{"formula": "gas-phase dissociative ionization e⁻ + Cu(acac)(NCMe) → Cu(NCMe) + acac⁺ (rearranged) + 2 e⁻", "case": "NCMe: acetonitrile, acac: acetylacetonato", "xc": "ωB97M-V//ωB97X-D3(BJ)", "remark": "not checked against measurements", "thermochemical reaction threshold ΔE(0 K) [eV]": 12.42}
{"formula": "gas-phase dissociative electron attachment e⁻ + Al(OEt) → Al + OEt⁻", "xc": "ωB97M-V//ωB97X-D3(BJ)", "remark": "not checked against measurements", "thermochemical reaction threshold ΔE(0 K) [eV]": 3.49}
{"formula": "the gas-phase dissociative ionization e⁻ + CH2FCH2 → C2H4 + F⁺ + 2 e⁻", "case": "parent molecule: 2-fluoroethyl radical", "xc": "B2GP-PLYP-D3(BJ)//ωB97X-D3(BJ)", "remark": "not checked against measurements", "thermochemical reaction threshold ΔE(0 K) [eV]": 19.35}
{"formula": "the gas-phase dissociative ionization e⁻ + Ge(OH)4 → Ge(OH)3⁺ + OH + 2 e⁻", "xc": "B2GP-PLYP-D3(BJ)//ωB97X-D3(BJ)", "remark": "not checked against measurements", "thermochemical reaction threshold ΔE(0 K) [eV]": 12.11}
{"formula": "the gas-phase dissociative electron attachment e⁻ + Si(NiPr2) → Si + NiPr2⁻", "xc": "ωB97M-V//ωB97X-D3(BJ)", "remark": "not checked against measurements", "thermochemical reaction threshold ΔE(0 K) [eV]": 3.14}
{"formula": "gas-phase ion-pair formation e⁻ + GaH2(OtBu) → GaH(OtBu)⁺ + H⁻ + e⁻", "xc": "B2GP-PLYP-D3(BJ)//ωB97X-D3(BJ)", "remark": "not checked against measurements", "thermochemical reaction threshold ΔE(0 K) [eV]": 9.43}
{"formula": "the gas-phase dissociative ionization e⁻ + GaMe2(GeH3) → GaMe(GeH3) + CH3⁺ + 2 e⁻", "xc": "ωB97M-V//ωB97X-D3(BJ)", "remark": "not checked against measurements", "thermochemical reaction threshold ΔE(0 K) [eV]": 12.87}
{"formula": "gas-phase dissociative ionization e⁻ + ZrCpF → ZrCp⁺ + F + 2 e⁻", "xc": "PBE0-D3(BJ)//ωB97X-D3(BJ)", "remark": "not checked against measurements", "thermochemical reaction threshold ΔE(0 K) [eV]": 12.18}
{"formula": "OH⁻ + ZrCl2 fragmentation channel in DEA to gaseous ZrCl2(OH)", "xc": "B2GP-PLYP-D3(BJ)//ωB97X-D3(BJ)", "remark": "not checked against measurements", "thermochemical reaction threshold ΔE(0 K) [eV]": 3.98}
{"formula": "the gas-phase dissociative electron attachment e⁻ + TiF3(NMe2) → TiF3⁻ + NMe2", "xc": "PBE0-D3(BJ)//ωB97X-D3(BJ)", "remark": "not checked against measurements", "thermochemical reaction threshold ΔE(0 K) [eV]": 2.19}
{"formula": "gas-phase dissociative electron attachment e⁻ + ZrCl3(OtBu) → ZrCl2(OtBu)⁻ + Cl", "xc": "PBE0-D3(BJ)//ωB97X-D3(BJ)", "remark": "not checked against measurements", "thermochemical reaction threshold ΔE(0 K) [eV]": 4.21}
{"formula": "gas-phase DEA reaction IrOI + e⁻ → IrI + O⁻", "xc": "B2GP-PLYP-D3(BJ)//ωB97X-D3(BJ)", "remark": "not checked against measurements; a ground state's spin is unsure", "thermochemical reaction threshold ΔE(0 K) [eV]": 3.70}
{"formula": "electron-induced dipolar dissociation of gaseous NbBr4 into Br⁻ and NbBr3⁺", "xc": "r²SCAN-D4//ωB97X-D3(BJ)", "remark": "not checked against measurements", "thermochemical reaction threshold ΔE(0 K) [eV]": 7.93}
{"formula": "Fe(PF3)⁻ formation through loss of neutral PF3 in DEA to gaseous Fe(PF3)2", "xc": "r²SCAN-D4//ωB97X-D3(BJ)", "remark": "not checked against measurements", "thermochemical reaction threshold ΔE(0 K) [eV]": 0.45}
{"formula": "Cl-loss channel forming RuFCl⁻ in DEA to gaseous RuFCl2", "xc": "PBE0-D3(BJ)//ωB97X-D3(BJ)", "remark": "not checked against measurements", "thermochemical reaction threshold ΔE(0 K) [eV]": 0.32}
{"formula": "electron-induced dipolar dissociation of gaseous IrOBr4 into O⁻ and IrBr4⁺", "xc": "B2GP-PLYP-D3(BJ)//ωB97X-D3(BJ)", "remark": "not checked against measurements", "thermochemical reaction threshold ΔE(0 K) [eV]": 10.35}
{"formula": "gas-phase dissociative ionization e⁻ + ZrF4(thf) → ZrF3(thf)⁺ + F + 2 e⁻", "case": "thf: tetrahydrofuran", "xc": "r²SCAN-D4//ωB97X-D3(BJ)", "remark": "not checked against measurements", "thermochemical reaction threshold ΔE(0 K) [eV]": 12.23}
{"formula": "gas-phase dissociative ionization e⁻ + ZnMe(NHMe) → ZnMe + NHMe⁺ (rearranged) + 2 e⁻", "xc": "B2GP-PLYP-D3(BJ)//ωB97X-D3(BJ)", "remark": "not checked against measurements", "thermochemical reaction threshold ΔE(0 K) [eV]": 9.20}
{"formula": "gas-phase dissociative ionization e⁻ + ZrF4(NMe3) → ZrF4⁺ + NMe3 + 2 e⁻", "xc": "ωB97M-V//ωB97X-D3(BJ)", "remark": "not checked against measurements", "thermochemical reaction threshold ΔE(0 K) [eV]": 14.97}
{"formula": "electron-induced cleavage of a free ScI2(OH) molecule into neutral ScI2, the OH⁺ fragment ion and 2 outgoing electrons", "xc": "CCSD(T)//ωB97X-D3(BJ)", "remark": "not checked against measurements", "thermochemical reaction threshold ΔE(0 K) [eV]": 18.69}
{"formula": "appearance of F⁺ from gaseous SnF3 under electron impact (co-products: SnF2 + 2 e⁻)", "xc": "r²SCAN-D4//ωB97X-D3(BJ)", "remark": "not checked against measurements", "thermochemical reaction threshold ΔE(0 K) [eV]": 20.31}
{"formula": "gas-phase dissociative ionization e⁻ + AlMe(SiH3) → AlMe⁺ + SiH3 + 2 e⁻", "xc": "CCSD(T)//ωB97X-D3(BJ)", "remark": "not checked against measurements", "thermochemical reaction threshold ΔE(0 K) [eV]": 9.25}
{"formula": "appearance of F⁺ from gaseous TaF2Cl2 under electron impact (co-products: TaFCl2 + 2 e⁻)", "xc": "r²SCAN-D4//ωB97X-D3(BJ)", "remark": "not checked against measurements; a ground state's spin is unsure", "thermochemical reaction threshold ΔE(0 K) [eV]": 23.49}
{"formula": "gas-phase dissociative electron attachment e⁻ + Ga(MeCp) → Ga + MeCp⁻", "xc": "CCSD(T)//ωB97X-D3(BJ)", "remark": "not checked against measurements", "thermochemical reaction threshold ΔE(0 K) [eV]": 1.93}